Calculated properties

Within mBEEF, In4SeS2 (R-3m, #166) (remark: doubtful: it includes the strain energy of another functional's geometry) is found to have an enthalpy of formation of -0.3 eV per atom.
Within r2SCAN meta-GGA, Pb4SnS2Se3 (R-3m, #166) is found to have an enthalpy of formation of -0.6 eV per atom.
Within RPA@PBEsol, TaCrSi3C5 (P3m1) (remark: doubtful: it includes the strain energy of another functional's geometry) is found to have an enthalpy of formation of 0.0 eV per atom.
silver rhenium chloride (Ag2ReCl6) (Fm-3m, #225) was studied in MACE-MPA-0 (machine-learned potential), where its enthalpy of formation equals -0.5 eV per atom.
Within DFT (PBEsol), strontium manganese oxide (SrMn2O8) (P-3m1, #164) (remark: doubtful: it includes the strain energy of another functional's geometry) is found to have an enthalpy of formation of -1.6 eV per atom.
When Ni3Si (Pm-3m) is measured, the formation enthalpy is -149 kJ/mol (298 K). Within SCAN, Ni3Si (Pm-3m) is found to have an enthalpy of formation of -0.5 eV per atom.
AlB3As4 (R3m, #160) was studied in DFT-LDA (remark: doubtful: it includes the strain energy of another functional's geometry), where its enthalpy of formation equals 0.0 eV per atom.
Lu3SiN (Cmcm) was studied in DFT (PBEsol), where its enthalpy of formation equals -1.1 eV per atom.
the In-Sn-Bi compound InSnBi (Pnma, #62) was studied in MACE-MPA-0 (machine-learned potential), where its enthalpy of formation equals 0.0 eV per atom.
barium palladium sulfide (BaPd2S4) (P21/m, #11) was studied in HSE06 hybrid DFT, where its enthalpy of formation equals -1.0 eV per atom.
Within PET-OMAD-S (machine-learned potential), Ga8AsP3Sb4 (C2) is found to have an enthalpy of formation of -0.2 eV per atom.
Within PET-OMat-S (machine-learned potential), the Fe-Pt-Ni compound Fe4Pt5Ni (P4/mmm, #123) is found to have an enthalpy of formation of -0.2 eV per atom.
AuCd2 (Immm) was studied in HSE06 hybrid DFT (remark: doubtful: it includes the strain energy of another functional's geometry), where its enthalpy of formation equals -0.1 eV per atom.
In2SSe2 (Immm) was studied in WC, where its enthalpy of formation equals -0.5 eV per atom.
the Ta-Ru compound Ta4Ru5 (I4/mmm, #139) was studied in MS-PBEl (remark: doubtful: it includes the strain energy of another functional's geometry), where its enthalpy of formation equals -0.3 eV per atom.
Within DFT (PBEsol), BaGa2GeO6 (R-3) (R-3 order with 33% unlike pairs) is found to have an enthalpy of formation of -2.1 eV per atom.
Within PET-MAD-S 1.6 (machine-learned potential), MgY3Al2 (P4/mmm) is found to have an enthalpy of formation of -0.4 eV per atom.
SnSiO3 (R3m) was studied in HSE06 hybrid DFT, where its enthalpy of formation equals -1.8 eV per atom.
Within DFT-LDA, the K-In compound KIn6 (Pm-3m, #221) is found to have an enthalpy of formation of 0.2 eV per atom.
Cs2VF2I4 (I4/mmm, #139) was studied in DFT (PBEsol), where its enthalpy of formation equals -1.7 eV per atom.
Within DFT-LDA, the Y-Au-In compound Y3AuIn5 (P-62m, #189) (remark: doubtful: it includes the strain energy of another functional's geometry) is found to have an enthalpy of formation of -0.7 eV per atom.
strontium magnesium silicide (Sr2Mg5Si3) (P4mm, #99) was studied in WC, where its enthalpy of formation equals -0.3 eV per atom.
hafnium tantalum silicide (HfTa2Si2) (P4/mbm, #127) was studied in DFT-LDA (remark: doubtful: it includes the strain energy of another functional's geometry), where its enthalpy of formation equals -0.7 eV per atom.
Within SevenNet-l3i5 (machine-learned potential), Rh2Pd2SbAs (P4mm, #99) is found to have an enthalpy of formation of -0.4 eV per atom.
Ag2CuSnS4 (I-42m) was studied in HSE06 hybrid DFT (remark: doubtful: it includes the strain energy of another functional's geometry), where its enthalpy of formation equals -0.2 eV per atom.
Within SCAN, TiNbPt3Al3 (Pmm2) (remark: doubtful: it includes the strain energy of another functional's geometry) is found to have an enthalpy of formation of -0.9 eV per atom.
the Hf-Ta-W compound HfTa2W8 (C2/m, #12) was studied in vdW-DF-cx (remark: doubtful: it includes the strain energy of another functional's geometry), where its enthalpy of formation equals 0.0 eV per atom.
Within DFT-LDA, the Ti-Sn compound Ti5Sn3 (P63/mcm, #193) (remark: doubtful: it includes the strain energy of another functional's geometry) is found to have an enthalpy of formation of -0.4 eV per atom.
ScCsSe2O8 (P-3m1, #164) was studied in GAM, where its enthalpy of formation equals -1.3 eV per atom.
aluminum tantalum carbide (Al4TaC5) (I4/m, #87) was studied in MS0 (remark: doubtful: it includes the strain energy of another functional's geometry), where its enthalpy of formation equals 0.3 eV per atom.
K2NaUI6 (Fm-3m) was studied in SOGGA (remark: doubtful: it includes the strain energy of another functional's geometry), where its enthalpy of formation equals -1.1 eV per atom.
tungsten arsenide (WAs2) (C2/m, #12) was studied in r2SCAN meta-GGA, where its enthalpy of formation equals -0.1 eV per atom.